compound; space group; system; theory; result
Mo1 Nb1 Zr2; Cmmm, No. 65; no spin; r2SCAN; volume 19.4 Å³/atom
Er1 Ru1 Si1; Pnma, No. 62; -; PBE; formation energy -0.83 eV/atom
Cd1 H2 I1 N1; Pmm2, No. 25; -; optB86b-vdW; "calculated excess of a free layer's least direct gap over its band gap 0.10 eV; depth of a free layer's highest filled level below the vacuum's 4.51 eV; step in the vacuum level across a free layer 2.39 eV; calculated excess of a free layer's band gap over the crystal's -0.38 eV; net moment of a free layer 0 μB per nm²"
Al3 Ni8 Si3 Zn2; R3, No. 146; -; PBE; "density 6.64 g/cm³; energy above competing phases 4 meV/atom; cohesive energy 4.54 eV/atom; states at Fermi level 0.16 per eV per atom"